Computed values

With rev-vdW-DF2, we obtain for a 2D sheet of ZrHf4Se10 (space group C2/m, #12) (2-layer stack) a hole effective mass (harmonic mean over directions) of 0.178 m0.

With WC, we obtain for In3ScO6 (space group R3, #146) (remark: doubtful) a hole effective mass (harmonic mean over directions) of 1.931 m0.

With DFT-LDA, we obtain for antimony selenide (space group Pnma, #62) a hole effective mass (harmonic mean over directions) of 0.353 m0.

With DFT (PBE), we obtain for Sn2HfGeO8 (space group Pmmm, #47) a hole effective mass (harmonic mean over directions) of 1.815 m0.

Calculations on Sc3Al2N5 (space group C2/m) with DFT (PBEsol) yield a hole effective mass (harmonic mean over directions) of 0.422 m0.

With DFT-LDA, we obtain for GeSb2Se2Te2 (space group R3m, #160) a hole effective mass (harmonic mean over directions) of 0.276 m0.

With optB88-vdW, we obtain for GeSb2S2Te2 (space group R3m, #160) a hole effective mass (harmonic mean over directions) of 0.288 m0, a Hill-averaged shear modulus G_H of 19.26 GPa, a VRH Young's modulus of 49.78 GPa, a single-crystal elastic constant C11 of 78.43 GPa and a single-crystal elastic constant C12 of 27.91 GPa.

Calculations on Al3InP2AsSb (space group Pmm2) with DFT (PBE) (remark: doubtful) yield a hole effective mass (harmonic mean over directions) of 0.220 m0.

Calculations on ZnRbBr3 (space group P6_3/mmc, #194) with DFT (PBEsol) (remark: doubtful) yield a hole effective mass (harmonic mean over directions) of 0.957 m0.

With PBE+D3(BJ), we obtain for Sn3Se2S4 (space group P-1) a hole effective mass (harmonic mean over directions) of 0.711 m0.

Calculations on Bi4Se4I3Br (space group Pm, #6) with DFT (PBEsol) (remark: doubtful) yield a hole effective mass (harmonic mean over directions) of 0.783 m0.

Calculations on titanium orthosilicate (space group Cmmm, #65) with DFT (PBEsol) yield a hole effective mass (harmonic mean over directions) of 1.856 m0.

With revPBE, we obtain for Al2AsSb (space group Cm, #8) a hole effective mass (harmonic mean over directions) of 0.197 m0.

With rev-vdW-DF2, we obtain for a 2D sheet of In4TeSeS2 (space group Pm, #6) (layer number N = 1) a hole effective mass (harmonic mean over directions) of 0.268 m0.

Calculations on InAlAg2Te4 (space group C2, #5) with MS2 yield a hole effective mass (harmonic mean over directions) of 0.241 m0.

Calculations on In2SeS (space group P-3m1, #164) with PBE+D3(BJ) yield a hole effective mass (harmonic mean over directions) of 0.190 m0, a Hill-averaged shear modulus G_H of 15.75 GPa, a VRH Young's modulus of 40.19 GPa, a single-crystal elastic constant C11 of 69.14 GPa and a single-crystal elastic constant C12 of 23.34 GPa.

Calculations on Bi3Co4Zr4Sb (space group P-43m, #215) with DFT (PBEsol) yield a hole effective mass (harmonic mean over directions) of 1.215 m0 and an E_mix (ref. ZrCoBi and ZrCoSb, both F-43m) of 2.304 meV atom⁻¹.

Calculations on Zn4Sr3Ba5S12 (space group Pm, #6) with DFT (PBE) yield a hole effective mass (harmonic mean over directions) of 0.716 m0 and an E_mix (ref. Sr2ZnS3 and Ba2ZnS3, both Pnma) of 2.439 meV atom⁻¹.

With SCAN, we obtain for Sn2GeSe6 (space group C2/m, #12) a hole effective mass (harmonic mean over directions) of 0.423 m0.

With PBE+D3(BJ), we obtain for a 2D sheet of BiSbTe3 (space group C2/m, #12) (2-layer stack) a hole effective mass (harmonic mean over directions) of 0.213 m0.

Calculations on Co2CuNaO4 (space group P-1, #2) with r2SCAN meta-GGA (remark: doubtful) yield a hole effective mass (harmonic mean over directions) of 1.975 m0.

With rev-vdW-DF2, we obtain for a 2D sheet of MoSeTe (space group P-3m1, #164) (3-layer stack) a hole effective mass (harmonic mean over directions) of 0.878 m0.

Calculations on AlGe2TaO8 (space group I-4m2, #119) with DFT (PBE) (remark: doubtful) yield a hole effective mass (harmonic mean over directions) of 2.114 m0.

Calculations on HgCd5S3Te3 (space group Pm, #6) with mBJ yield a hole effective mass (harmonic mean over directions) of 0.367 m0.

With r2SCAN meta-GGA, we obtain for Al4InLu3O12 (space group R3, #146) a hole effective mass (harmonic mean over directions) of 1.931 m0 and an E_mix (ref. LuAlO3 and InAlO3, both R3c) of 7.143 meV atom⁻¹.

With r2SCAN+D3(BJ), we obtain for a 2D sheet of MoWSe4 (space group C2/m, #12) (layer number N = 1) a hole effective mass (harmonic mean over directions) of 0.507 m0.

With rev-vdW-DF2, we obtain for a sheet of BN (space group P-6m2) (5 layers) a hole effective mass (harmonic mean over directions) of 2.105 m0.

With r2SCAN meta-GGA, we obtain for SnTiMgO5 (space group Cmc2_1, #36) (remark: doubtful) a hole effective mass (harmonic mean over directions) of 1.764 m0.

With r2SCAN meta-GGA, we obtain for hafnium titanate (space group I-4m2, #119) (remark: doubtful) a hole effective mass (harmonic mean over directions) of 2.525 m0.

With DFT (PBE), we obtain for GaAl2La3O9 (space group P-3m1, #164) (remark: doubtful) a hole effective mass (harmonic mean over directions) of 0.931 m0.

Calculations on Bi2Ba2O2Se3 (space group C2/m, #12) with DFT (PBE) (remark: doubtful) yield a hole effective mass (harmonic mean over directions) of 0.552 m0.

Calculations on Hf3S3TeSe2 (space group P31m, #157) with PBE+D3(BJ) (remark: doubtful: the gap is so narrow that the bands may be inverted) yield a hole effective mass (harmonic mean over directions) of 0.258 m0.